compound & symmetry & functional & largest longitudinal e [C/m²] & largest longitudinal d [pC/N] & largest shear d [pC/N] & size of hydrostatic d [pC/N] & largest longitudinal g [mV m/N] & largest thickness coupling k2 [%] \\
\hline
La3Cu3Bi4 & #220 & r²SCAN+rVV10 and r²SCAN & 0.40 & 4.2 & 7.3 & 0.0 & 15.5 & 0.4 \\
Sr3Sc4O9 & R3 & r2SCAN & 3.14 & 13.2 & 12.0 & 8.7 & 23.3 & 6.8 \\
Wadsley–Roth Nb12WO33 & - & r2SCAN & 1.50 & 7.5 & 8.7 & 1.7 & 17.9 & 1.9 \\
rhombohedral indium monoselenide & - & r²SCAN+rVV10 and r²SCAN & 0.05 & 1.7 & 4.1 & 0.4 & 20.0 & 0.1 \\